First-principles data

HSE06 run on C24H38N8O8 (#2) finished: calculated energy band gap = 3.4 eV
HSE06 run on PbFCl-type PmOCl (remark: 4f levels left out) finished: calculated energy band gap = 6.1 eV
r2SCAN run on Ba3Au4In7 (#12) finished: calculated energy band gap = 0.0 eV
r2SCAN run on Pt2GaSn (#187) finished: calculated energy band gap = 0.0 eV
HSE06 run on Rb3Ag2UCl9 (#12) finished: calculated energy band gap = 2.1 eV
HSE06 run on K2HfTe3O12 (#166) finished: calculated energy band gap = 3.5 eV
HSE06 run on NaMnP2O7 (#4) finished: calculated energy band gap = 3.2 eV
HSE06 run on Y3AlO6 (Cmc21) finished: calculated energy band gap = 6.1 eV
HSE06 run on LiYPdGe (#216) finished: calculated energy band gap = 0.6 eV
HSE06 run on PbZnTi2O6 (#15) finished: calculated energy band gap = 4.0 eV
GW (G₀W₀@r2SCAN) run on orthorhombic strontium zirconate (#62) finished: calculated energy band gap = 5.9 eV
HSE06 run on RbLiPuCl5 (#15) finished: calculated energy band gap = 3.5 eV
HSE06 run on MgV2O2F6 (P1) finished: calculated energy band gap = 2.7 eV
HSE06 run on GeAsP (#1) finished: calculated energy band gap = 0.7 eV
HSE06 run on NiPd (Pmma) finished: calculated energy band gap = 0.0 eV
HSE06 run on La2PtGe2 (#12) finished: calculated energy band gap = 0.0 eV
HSE06 run on Ca3CoN3 (#63) finished: calculated energy band gap = 1.3 eV
r2SCAN run on LaY2ScS4 (#10) finished: calculated energy band gap = 0.0 eV
HSE06 run on Rb3Pm3PaS8 (#166) (remark: 4f levels left out) finished: calculated energy band gap = 1.7 eV
r2SCAN+rVV10 run on C18H22Cl4N10O3Re2 (#12) finished: calculated energy band gap = 1.5 eV
r2SCAN run on CaRh2GaP (#107) finished: calculated energy band gap = 0.0 eV
r2SCAN+U run on 1T-Li2NiO2 finished: calculated energy band gap = 3.9 eV
HSE06 run on Ba2TeSe (#160) finished: calculated energy band gap = 2.7 eV
HSE06 run on CaZnCoF6 (#163) finished: calculated energy band gap = 5.2 eV
r2SCAN run on RaFe2P2 (I4/mmm) finished: calculated energy band gap = 0.0 eV
HSE06 run on Cs5(AsO4)F2 (#38) finished: calculated energy band gap = 5.0 eV
HSE06 run on TlYCl4 (C2/c) finished: calculated energy band gap = 4.9 eV
HSE06 run on C24H28N4O4 (#2) finished: calculated energy band gap = 3.8 eV
HSE06 run on Tl3CaPu2Te6 (#12) finished: calculated energy band gap = 0.0 eV
r2SCAN+rVV10 run on TmTe2 (#129) (remark: 4f levels left out) finished: calculated energy band gap = 0.0 eV
HSE06 run on WFe3 (#225) finished: calculated energy band gap = 0.0 eV
r2SCAN+U run on Sr2LaNpO6 (#14) finished: calculated energy band gap = 1.9 eV